DFT results

The reaction O-H* + SiH3Me → O-SiH2Me* + H2 (SiH3Me = methylsilane) on a-Al₂O₃ with a surface OH coverage of 7.2 per nm² (1.11 nm² supercell, gas pressure 10 Pa) was studied in transition-state theory on ωB97M-V//r2SCAN+rVV10 (remark: r2SCAN+rVV10 missed its lab check on sticking probabilities; a higher saddle may lie on the way; includes a surface proton's move; one patch of a glass that a learned potential made; other bonds change too; the slab has a lower form), where its Arrhenius activation energy of the surface reaction starting from the adsorbed state at 250 °C equals 0.87 eV and its common logarithm of the forward reaction rate coefficient (per second, from the adsorbed state) at 250 °C equals 2.1. The reaction N-H* + Hf(OtBu)4 → N-Hf(OtBu)3* + tBuOH (Hf(OtBu)4 = tetrakis(tert-butoxo)hafnium) on a-Si₃N₄ with 4.3 NH₂/nm² and 4.3 NH/nm² (2.33 nm² supercell, gas pressure 10 Pa) was studied in transition-state theory on r2SCAN+rVV10 (remark: this method missed its lab check on sticking probabilities; its edge-sharing tetrahedra may be unusually reactive; one patch of a glass that a learned potential made; the slab has a lower form), where its Arrhenius activation energy of the surface reaction starting from the adsorbed state at 250 °C equals 0.42 eV, its log10 of the pre-exponential factor for the reaction from the adsorbed state in s⁻¹ at 250 °C equals 13.2, its common logarithm of the forward reaction rate coefficient (per second, from the adsorbed state) at 250 °C equals 9.2, its log10 of the rate constant of the reverse reaction in s⁻¹ at 250 °C equals 9.9 and its log10 of the reaction probability at 250 °C equals -1.4. Within transition-state theory on optB88-vdW//r2SCAN+rVV10, the reaction Hf(MeCp)2Me(OMe) → Hf(MeCp)2(OMe)* + Me* (Hf(MeCp)2Me(OMe) = methoxo(methyl)bis(methylcyclopentadienyl)hafnium) at a full inhibitor layer of 3-hexyne (bound by hexyne → C6H9* + ½ H2; 2.7 per nm²) on bare Cu(111) (1.48 nm² cell, gas at 10 Pa) (remark: not checked against measurements; an unconfirmed saddle; the inhibitors move aside, over an unknown barrier; with estimated vibrations) is found to have an Arrhenius activation energy of the surface reaction starting from the adsorbed state at 250 °C of 2.57 eV, a common logarithm of the forward reaction rate coefficient (per second, from the adsorbed state) at 250 °C of -13.2 and a log10 of the reaction probability at 250 °C of -26.4. Within transition-state theory on ωB97M-V//r2SCAN+rVV10, the reaction O-H* + Ru(EtCp)(dmpd) → O-Ru(EtCp)* + Hdmpd (Ru(EtCp)(dmpd) = (2,4-dimethylpentadienyl)(ethylcyclopentadienyl)ruthenium) at a full inhibitor layer of acetic acid (bound by AcOH + OH* → C2H3O2* + H2O; 0.7 per nm²) on methylated amorphous SiO2 (a model of SiOCH), with 2.8 Si-CH3 and 1.4 OH per nm² (1.45 nm² cell, gas at 10 Pa) (remark: not checked against measurements; one patch of a glass that a learned potential made; the slab may have a lower form; the top may be a constrained point on the way into the layer; with estimated vibrations) is found to have an Arrhenius activation energy of the surface reaction starting from the adsorbed state at 250 °C of 1.67 eV, a common logarithm of the forward reaction rate coefficient (per second, from the adsorbed state) at 250 °C of -2.9, a log10 of the rate constant of the reverse reaction in s⁻¹ at 250 °C of 6.8 and a log10 of the reaction probability at 250 °C of -15.5. The reaction HfCp(NMe2)3 → C11H22HfN3* + H* (by C-H scission; HfCp(NMe2)3 = (cyclopentadienyl)tris(dimethylamido)hafnium) at a full inhibitor layer of trimethylamine (bound by NMe3 → C3H8N* + ½ H2; 3.4 per nm²) on clean W(110) (1.48 nm² supercell, gas pressure 10 Pa) was studied in transition-state theory on rev-vdW-DF2//r2SCAN+rVV10 (remark: not checked against measurements; the inhibitors move aside, over an unknown barrier; with estimated vibrations), where its Arrhenius activation energy of the surface reaction starting from the adsorbed state at 250 °C equals 1.53 eV, its common logarithm of the forward reaction rate coefficient (per second, from the adsorbed state) at 250 °C equals -6.5 and its log10 of the reaction probability at 250 °C equals -20.7. The reaction HfCpCl3 → C5H4Cl3Hf* + H* (by C-H scission; HfCpCl3 = trichloro(cyclopentadienyl)hafnium) at a full inhibitor layer of bis(dimethylamino)dimethylsilane (bound by SiMe2(NMe2)2 → SiC6H17N2* + ½ H2; 1.9 per nm²) on clean Ru(0001) (1.57 nm² supercell, gas pressure 10 Pa) was studied in transition-state theory on r2SCAN+rVV10 (remark: not checked against measurements; the inhibitors move aside, over an unknown barrier; with estimated vibrations), where its Arrhenius activation energy of the surface reaction starting from the adsorbed state at 250 °C equals 0.92 eV, its log10 of the pre-exponential factor for the reaction from the adsorbed state in s⁻¹ at 250 °C equals 12.0, its common logarithm of the forward reaction rate coefficient (per second, from the adsorbed state) at 250 °C equals 3.2, its log10 of the rate constant of the reverse reaction in s⁻¹ at 250 °C equals -0.5 and its log10 of the reaction probability at 250 °C equals -9.9. The reaction BuSH → SBu* + H* (by S-H scission, on the surface's metal atoms; BuSH = butanethiol) on (110)-oriented Mo with a (2×1) superstructure of O in threefold hollows (one O per two surface Mo atoms) (1.12 nm² supercell, gas pressure 10 Pa) was studied in transition-state theory on optB88-vdW//r2SCAN+rVV10 (remark: r2SCAN+rVV10 missed its lab check on sticking probabilities; with estimated vibrations), where its Arrhenius activation energy of the surface reaction starting from the adsorbed state at 250 °C equals 0.34 eV, its common logarithm of the forward reaction rate coefficient (per second, from the adsorbed state) at 250 °C equals 9.4, its log10 of the rate constant of the reverse reaction in s⁻¹ at 250 °C equals 1.6 and its log10 of the reaction probability at 250 °C equals 0.0. The reaction O-H* + HfCp(NMe2)3 → O-Hf(C5H5)(NMe2)2* + HNMe2 (HfCp(NMe2)3 = (cyclopentadienyl)tris(dimethylamido)hafnium) at a full inhibitor layer of bis(dimethylamino)dimethylsilane (bound by SiMe2(NMe2)2 + H* → SiC4H12N* + C2H7N; 1.7 per nm²) on a-HfO₂ with a surface OH coverage of 6.7 per nm² (1.19 nm² supercell, gas pressure 10 Pa) was studied in transition-state theory on ωB97M-V//r2SCAN+rVV10 (remark: not checked against measurements; one patch of a glass that a learned potential made; with estimated vibrations), where its Arrhenius activation energy of the surface reaction starting from the adsorbed state at 250 °C equals 1.65 eV, its common logarithm of the forward reaction rate coefficient (per second, from the adsorbed state) at 250 °C equals -7.8 and its log10 of the reaction probability at 250 °C equals -19.0. The reaction Ru(PhEt)(Et-chd) → Ru(PhEt)* + Et-chd (Ru(PhEt)(Et-chd) = (1-ethyl-1,4-cyclohexadiene)(ethylbenzene)ruthenium) on amorphous TiO2 with 4.1 OH per nm² (1.46 nm² cell, gas at 10 Pa) was studied in transition-state theory on HSE06-D3(BJ)//r2SCAN+rVV10 (remark: r2SCAN+rVV10 missed its lab check on sticking probabilities; a higher saddle may lie on the way; a lower path may exist; an upper limit; crowded by its periodic images; its electronic state is in doubt; may be too low, as electrons probably enter the slab's coarsely sampled conduction band; one patch of a glass that a learned potential made), where its Arrhenius activation energy of the surface reaction starting from the adsorbed state at 250 °C equals 1.54 eV and its common logarithm of the forward reaction rate coefficient (per second, from the adsorbed state) at 250 °C equals -2.0. The reaction O-H* + Mo(cht)(CO)3 → O-Mo(CO)3(cht·H)* (Mo(cht)(CO)3 = tricarbonyl(cycloheptatriene)molybdenum) on H/O/TiN(111) with a full O layer on the next-layer N sites and an H:O ratio of 1:3, H sitting on O (0.93 nm² supercell, gas pressure 10 Pa) was studied in transition-state theory on r2SCAN+rVV10 (remark: this method missed its lab check on sticking probabilities; a higher saddle may lie on the way; a lower path may exist; crowded by its periodic images; with estimated vibrations), where its Arrhenius activation energy of the surface reaction starting from the adsorbed state at 250 °C equals 1.30 eV, its log10 of the pre-exponential factor for the reaction from the adsorbed state in s⁻¹ at 250 °C equals 13.3, its common logarithm of the forward reaction rate coefficient (per second, from the adsorbed state) at 250 °C equals 0.8 and its log10 of the forward rate per site in s⁻¹ at 250 °C, ignoring the reverse reaction equals -4.8. The reaction O-H* + Ru(EtCp)2 → O-Ru(EtCp)* + EtCpH (Ru(EtCp)2 = bis(ethylcyclopentadienyl)ruthenium) at a full inhibitor layer of (dimethylamino)trimethylsilane (bound by SiMe3(NMe2) + H* → SiC3H9* + C2H7N; 3.9 per nm²), less one molecule per cell, on amorphous Ta2O5 with 4.7 OH per nm² (1.27 nm² cell, gas at 10 Pa) was studied in transition-state theory on optB88-vdW//r2SCAN+rVV10 (remark: not checked against measurements; crowded by its periodic images; one patch of a glass that a learned potential made; the slab has a lower form; with estimated vibrations), where its Arrhenius activation energy of the surface reaction starting from the adsorbed state at 250 °C equals 2.46 eV and its common logarithm of the forward reaction rate coefficient (per second, from the adsorbed state) at 250 °C equals -11.7.